Q: What does HISS give for the (100) surface of GaB2P3 (Imm2, No. 44) (thickness t = 10.1 Å)?
A: The electron affinity is 4.5 eV.

Task: estimate the r2SCAN meta-GGA result for neutral Zn on the Si site in Ag2ZnSiTe4 (I-42m, No. 121) (32-atom host supercell, chemical potentials taken from the elemental phases).
Answer: formation energy -0.4 eV

Task: estimate the DFT-LDA result for the (110) surface of Zr2CrZn (P4/mmm, No. 123) (thickness t = 11.5 Å).
Answer: work function 4.4 eV

Q: What does LC-ωPBE give for HfTiZr2S8 (C2, No. 5)?
A: The median energy of the optical transitions is 10.68 eV.

Task: estimate the HSE06+D3(BJ) result for a 2D form of TiVPtSe6 (Cm, No. 8) (layer number N = 1) (remark: doubtful: the run may have ended in a false, metastable or unconverged electronic or spin state).
Answer: work function 5.7 eV

Q: What does r2SCAN+D3(BJ) give for VTe5 (Cmcm)?
A: The density of states within about 0.4 eV of the Fermi level is 0.257 states/eV per atom and the largest spin moment on one atom is 1.605 μB.

Q: What does DFT-LDA give for the (001) surface of BaSe3 (Cmcm, No. 63) (thickness t = 8.8 Å) (remark: doubtful: it includes the strain energy of another functional's geometry)?
A: The surface energy is 0.3 J/m².

Task: estimate the DFT (PBEsol) result for Sc4PAsBiSb (Imma, No. 74).
Answer: density of states within about 0.4 eV of the Fermi level 0.260 states/eV per atom and energy of mixing from Sc4PAsBi2 and Sc4PAsSb2 in the Imma structure -11.34 meV/atom

Task: estimate the BLYP result for TiAg2F8 (P-3m1).
Answer: density of states within about 0.4 eV of the Fermi level 0.472 states/eV per atom

Task: estimate the r2SCAN+D4 result for the (100) surface of InAl2NP2 (Imm2, No. 44) (thickness t = 9.4 Å).
Answer: ionization potential 5.7 eV

Task: estimate the PET-OMat-S (machine-learned potential) result for the (0001) surface of Co2Pt3Ni (P-3m1, No. 164) (thickness t = 19.3 Å).
Answer: surface energy 1.2 J/m²

Q: What does r2SCAN meta-GGA give for the (10-10) surface of Fe (P6/mmm) (7.8 Å film) (remark: doubtful)?
A: The spin polarisation near the Fermi level is -68.14 %.

Task: estimate the HSE06 hybrid DFT result for the (010) surface of ordered Hf0.25Ti1.75N (Imm2, No. 44) (thickness t = 3.5 Å).
Answer: work function 3.7 eV

Task: estimate the HSE06 hybrid DFT result for neutral Sb on the Au site in Sr2Au2Sb (C2/m, No. 12) (30-atom host supercell, chemical potentials taken from the elemental phases) (remark: doubtful: it includes the strain energy of another functional's geometry).
Answer: formation energy -0.4 eV

Task: estimate the HSE12 result for a neutral Fe vacancy defect in Mg2FeCo3 (R-3m, No. 166) (24-atom host supercell).
Answer: density of states within about 0.4 eV of the Fermi level 0.263 states/eV per atom, spin polarisation near the Fermi level -8.83 %, net spin moment of the cell 31.53 μB and largest spin moment on one atom 3.235 μB

Task: estimate the r2SCAN meta-GGA result for Cu4NiSi2S7 (P1).
Answer: density of states within about 0.4 eV of the Fermi level 0.344 states/eV per atom, spin polarisation near the Fermi level -28.69 % and largest spin moment on one atom 1.034 μB

Q: What does DD-PBE0 give for a Sn substitutional on Al (site 2 of 2) in LiAgAl2Se4 (I-4, No. 82) (1 out of 8)?
A: The calculated widest gap near the Fermi level is 1.325 eV, the calculated gap between filled and empty levels is 0.663 eV, the net spin moment of the cell is 1 μB and the largest spin moment on one atom is 0.168 μB.

Q: What does r2SCAN meta-GGA give for the (100) surface of Ti2Ga5 (P4/mbm) (9.0 Å film)?
A: The work function is 3.9 eV.

Q: What does r2SCAN meta-GGA give for a Pb substitutional on Ta in D022 TaPd3 (1 out of 9)?
A: The substitution energy is 1.1 eV.

Task: estimate the DFT-LDA result for Pt2BiSbAs2 (P21, No. 4).
Answer: volume 20 Å³ per atom

Task: estimate the r2SCAN meta-GGA result for the (110) surface of MnAgAl2 (P4/mmm, No. 123) (thickness t = 5.9 Å).
Answer: largest spin moment on one atom 3.736 μB

Q: What does DFT (PBEsol) give for a neutral Sb vacancy defect (site 2 of 3) in CdSb6S8I4 (P-1, No. 2) (38-atom host supercell)?
A: The mean outward shift of the defect site's first shell of neighbours is -0.191 Å and the largest shift of a host atom is 0.799 Å.

Q: What does DFT (PBEsol) give for a Ca substitutional on K (12-fold site) in K4Ru2OCl10 (I4/mmm, No. 139) (12.5% Ca-doped)?
A: The net spin moment of the cell is 1 μB and the largest spin moment on one atom is 0.154 μB.

Task: estimate the optPBE-vdW result for Sr2CaZn3Sn4 (C222, No. 21).
Answer: density of states within about 0.4 eV of the Fermi level 0.290 states/eV per atom

In experiments on HfN (Fm-3m), the formation enthalpy is -1.9114 eV/atom (298 K).
Q: What does PET-OMat-S (machine-learned potential) give for HfN (P63/mmc, No. 194)?
A: The formation energy is -1.8 eV per atom.

Task: estimate the r2SCAN meta-GGA result for the (110) surface of SrMg4 (I4/m) (5.1 Å film).
Answer: work function 3.7 eV

Q: What does PET-OMat-S (machine-learned potential) give for CaIrCoSi2 (I-4m2)?
A: The shear modulus (Hill average) is 81.10 GPa, the Young's modulus (Hill average) is 200.5 GPa, the elastic constant C11 is 235.0 GPa, the elastic constant C12 is 86.83 GPa, the elastic constant C13 is 74.41 GPa and the elastic constant C33 is 202.0 GPa.

Task: estimate the DFT (PBEsol) result for Ru3RhAl4 (P4/mmm, No. 123).
Answer: formation energy -0.8 eV per atom

Task: estimate the SevenNet-l3i5 (machine-learned potential) result for a neutral Ni vacancy (next to 6 Ge, 3 Ni and 4 Pt) in Pt3Ni4Ge4 (P3m1) (33-atom cell, from the pure elements).
Answer: formation energy 0.4 eV

Task: estimate the HSE06 hybrid DFT result for Sn substituting for Ta in monoclinic LaTaO4 (P21/c) (1 in 4) (remark: doubtful: it includes the strain energy of another functional's geometry).
Answer: substitution energy 7.8 eV

Task: estimate the r2SCAN+rVV10+SOC result for the (110) surface of ZrAu2Ga (Fm-3m) (7.0 Å film) (remark: doubtful: it includes the strain energy of another functional's geometry).
Answer: surface energy 1.5 J/m²

Task: estimate the HSE06 hybrid DFT result for a film, in (010) orientation, of Ca2PbSnO6 (about 12 Å thick, orientation given in the ordered crystal's axes, with sulfur in place of the outermost oxygen).
Answer: ionization potential 7.4 eV